At the r2SCAN meta-GGA level, YAg2F5 (Pnma, #62) shows a u_rms(Ag) along a at 298 K of 0.129 Å, an rms displacement u_rms of Ag along [010] at T = 298 K of 0.132 Å, a root mean square atomic displacement (Ag, ∥ c, 298 K) of 0.138 Å, a u_rms(Y) along a at 298 K of 0.121 Å, an rms displacement u_rms of Y along [010] at T = 298 K of 0.083 Å and a root mean square atomic displacement (Y, ∥ c, 298 K) of 0.107 Å.

At the r2SCAN meta-GGA level, La3SbO7 (Cmcm, #63) shows a u_rms(O) along a at 298 K of 0.101 Å, an rms displacement u_rms of O along [010] at T = 298 K of 0.112 Å and a root mean square atomic displacement (O, ∥ c, 298 K) of 0.081 Å.

According to r2SCAN meta-GGA, L10 MnGa has a root mean square atomic displacement (Mn, ∥ c, 298 K) of 0.085 Å, a root mean square atomic displacement (Mn, ⊥ c, 298 K) of 0.076 Å, a root mean square atomic displacement (Ga, ∥ c, 298 K) of 0.077 Å and a root mean square atomic displacement (Ga, ⊥ c, 298 K) of 0.077 Å.

According to r2SCAN+U, K2CoF4 (C2/m) has a u_rms(F) along a at 298 K of 0.136 Å, an rms displacement u_rms of F along [010] at T = 298 K of 0.133 Å and a root mean square atomic displacement (F, ∥ c, 298 K) of 0.131 Å.

According to r2SCAN+U+rVV10, CoMn2O6 (C2/m) has a u_rms(Co) along a at 298 K of 0.076 Å, an rms displacement u_rms of Co along [010] at T = 298 K of 0.051 Å, a root mean square atomic displacement (Co, ∥ c, 298 K) of 0.080 Å, a u_rms(Mn) along a at 298 K of 0.078 Å, an rms displacement u_rms of Mn along [010] at T = 298 K of 0.052 Å and a root mean square atomic displacement (Mn, ∥ c, 298 K) of 0.081 Å.

According to r2SCAN+U, Ba4Mn3ZrO12 (R-3m, #166) has a root mean square atomic displacement (Ba, ∥ c, 298 K) of 0.089 Å, a root mean square atomic displacement (Ba, ⊥ c, 298 K) of 0.076 Å, a root mean square atomic displacement (Mn, ∥ c, 298 K) of 0.055 Å, a root mean square atomic displacement (Mn, ⊥ c, 298 K) of 0.058 Å, a root mean square atomic displacement (Zr, ∥ c, 298 K) of 0.056 Å and a root mean square atomic displacement (Zr, ⊥ c, 298 K) of 0.056 Å.

At the r2SCAN+U level, Ba3Hf2VO9 (C2/m) shows a u_rms(Ba) along a at 298 K of 0.074 Å, an rms displacement u_rms of Ba along [010] at T = 298 K of 0.074 Å, a root mean square atomic displacement (Ba, ∥ c, 298 K) of 0.075 Å, a u_rms(Hf) along a at 298 K of 0.054 Å, an rms displacement u_rms of Hf along [010] at T = 298 K of 0.052 Å and a root mean square atomic displacement (Hf, ∥ c, 298 K) of 0.053 Å.

At the r2SCAN meta-GGA level, Pt2CuIn (P4/mmm, #123) shows a root mean square atomic displacement (Pt, ∥ c, 298 K) of 0.080 Å, a root mean square atomic displacement (Pt, ⊥ c, 298 K) of 0.072 Å, a root mean square atomic displacement (Cu, ∥ c, 298 K) of 0.091 Å, a root mean square atomic displacement (Cu, ⊥ c, 298 K) of 0.087 Å, a root mean square atomic displacement (In, ∥ c, 298 K) of 0.067 Å and a root mean square atomic displacement (In, ⊥ c, 298 K) of 0.077 Å.

At the r2SCAN meta-GGA level, PrBi2O4Cl (P4/mmm, #123) shows a root mean square atomic displacement (Cl, ∥ c, 298 K) of 0.142 Å and a root mean square atomic displacement (Cl, ⊥ c, 298 K) of 0.147 Å.

According to r2SCAN+rVV10, Ga2TeS2 (I41md, #109) has a root mean square atomic displacement (Ga, ∥ c, 298 K) of 0.107 Å, a root mean square atomic displacement (Ga, ⊥ c, 298 K) of 0.108 Å, a root mean square atomic displacement (Te, ∥ c, 298 K) of 0.113 Å, a root mean square atomic displacement (Te, ⊥ c, 298 K) of 0.140 Å, a root mean square atomic displacement (S, ∥ c, 298 K) of 0.103 Å and a root mean square atomic displacement (S, ⊥ c, 298 K) of 0.105 Å.

According to r2SCAN+rVV10, GeSb4Te6S (P-3m1) has a root mean square atomic displacement (S, ∥ c, 298 K) of 0.128 Å and a root mean square atomic displacement (S, ⊥ c, 298 K) of 0.147 Å.

At the r2SCAN meta-GGA level, BaCaMg2Si2 (P-3m1, #164) shows a root mean square atomic displacement (Ba, ∥ c, 298 K) of 0.102 Å, a root mean square atomic displacement (Ba, ⊥ c, 298 K) of 0.117 Å, a root mean square atomic displacement (Ca, ∥ c, 298 K) of 0.112 Å, a root mean square atomic displacement (Ca, ⊥ c, 298 K) of 0.119 Å, a root mean square atomic displacement (Mg, ∥ c, 298 K) of 0.173 Å and a root mean square atomic displacement (Mg, ⊥ c, 298 K) of 0.100 Å.

According to r2SCAN+U, Sr3AcMn2O8 (Amm2) has a u_rms(Ac) along a at 298 K of 0.074 Å, an rms displacement u_rms of Ac along [010] at T = 298 K of 0.072 Å, a root mean square atomic displacement (Ac, ∥ c, 298 K) of 0.057 Å, a u_rms(O) along a at 298 K of 0.091 Å, an rms displacement u_rms of O along [010] at T = 298 K of 0.091 Å and a root mean square atomic displacement (O, ∥ c, 298 K) of 0.080 Å.

According to r2SCAN meta-GGA, Ba3Al10GeO20 (C2/m, #12) has a u_rms(Ba) along a at 298 K of 0.080 Å, an rms displacement u_rms of Ba along [010] at T = 298 K of 0.095 Å, a root mean square atomic displacement (Ba, ∥ c, 298 K) of 0.092 Å, a u_rms(Al) along a at 298 K of 0.066 Å, an rms displacement u_rms of Al along [010] at T = 298 K of 0.063 Å and a root mean square atomic displacement (Al, ∥ c, 298 K) of 0.062 Å.

At the r2SCAN meta-GGA level, Hf4CoP (P4/mcc, #124) shows a root mean square atomic displacement (Hf, ∥ c, 298 K) of 0.076 Å, a root mean square atomic displacement (Hf, ⊥ c, 298 K) of 0.072 Å, a root mean square atomic displacement (Co, ∥ c, 298 K) of 0.074 Å, a root mean square atomic displacement (Co, ⊥ c, 298 K) of 0.082 Å, a root mean square atomic displacement (P, ∥ c, 298 K) of 0.097 Å and a root mean square atomic displacement (P, ⊥ c, 298 K) of 0.073 Å.

According to r2SCAN meta-GGA, MgInAlO4 (P4122) has a root mean square atomic displacement (O, ∥ c, 298 K) of 0.071 Å and a root mean square atomic displacement (O, ⊥ c, 298 K) of 0.069 Å.

At the r2SCAN+U level, VWO4 (P-1, #2) shows a u_rms(O) along a at 298 K of 0.073 Å, an rms displacement u_rms of O along [010] at T = 298 K of 0.070 Å and a root mean square atomic displacement (O, ∥ c, 298 K) of 0.072 Å.

According to r2SCAN meta-GGA, Cd2OS (I-42d, #122) has a root mean square atomic displacement (Cd, ∥ c, 298 K) of 0.124 Å, a root mean square atomic displacement (Cd, ⊥ c, 298 K) of 0.126 Å, a root mean square atomic displacement (O, ∥ c, 298 K) of 0.107 Å, a root mean square atomic displacement (O, ⊥ c, 298 K) of 0.111 Å, a root mean square atomic displacement (S, ∥ c, 298 K) of 0.125 Å and a root mean square atomic displacement (S, ⊥ c, 298 K) of 0.118 Å.

At the r2SCAN meta-GGA level, Ca3MoO6 (P21/c, #14) shows a u_rms(O) along a at 298 K of 0.093 Å, an rms displacement u_rms of O along [010] at T = 298 K of 0.089 Å and a root mean square atomic displacement (O, ∥ c, 298 K) of 0.099 Å.

According to r2SCAN meta-GGA, K2Na3P3O10 (C2/c) has a u_rms(P) along a at 298 K of 0.094 Å, an rms displacement u_rms of P along [010] at T = 298 K of 0.090 Å, a root mean square atomic displacement (P, ∥ c, 298 K) of 0.094 Å, a u_rms(O) along a at 298 K of 0.122 Å, an rms displacement u_rms of O along [010] at T = 298 K of 0.113 Å and a root mean square atomic displacement (O, ∥ c, 298 K) of 0.124 Å.

At the r2SCAN meta-GGA level, BiGaTeO6 (P312, #149) shows a root mean square atomic displacement (Bi, ∥ c, 298 K) of 0.076 Å, a root mean square atomic displacement (Bi, ⊥ c, 298 K) of 0.080 Å, a root mean square atomic displacement (Ga, ∥ c, 298 K) of 0.081 Å, a root mean square atomic displacement (Ga, ⊥ c, 298 K) of 0.064 Å, a root mean square atomic displacement (Te, ∥ c, 298 K) of 0.066 Å and a root mean square atomic displacement (Te, ⊥ c, 298 K) of 0.057 Å.

At the r2SCAN+U level, AlCr2VO6 (R3, #146) shows a root mean square atomic displacement (O, ∥ c, 298 K) of 0.065 Å and a root mean square atomic displacement (O, ⊥ c, 298 K) of 0.061 Å.

At the r2SCAN+U level, CaNiP2O7 (P-1) shows a u_rms(Ca) along a at 298 K of 0.111 Å, an rms displacement u_rms of Ca along [010] at T = 298 K of 0.093 Å, a root mean square atomic displacement (Ca, ∥ c, 298 K) of 0.098 Å, a u_rms(Ni) along a at 298 K of 0.074 Å, an rms displacement u_rms of Ni along [010] at T = 298 K of 0.078 Å and a root mean square atomic displacement (Ni, ∥ c, 298 K) of 0.080 Å.

At the r2SCAN+rVV10 level, BiSb3Te6 (R3m, #160) shows a root mean square atomic displacement (Bi, ∥ c, 298 K) of 0.141 Å, a root mean square atomic displacement (Bi, ⊥ c, 298 K) of 0.108 Å, a root mean square atomic displacement (Sb, ∥ c, 298 K) of 0.145 Å, a root mean square atomic displacement (Sb, ⊥ c, 298 K) of 0.112 Å, a root mean square atomic displacement (Te, ∥ c, 298 K) of 0.119 Å and a root mean square atomic displacement (Te, ⊥ c, 298 K) of 0.102 Å.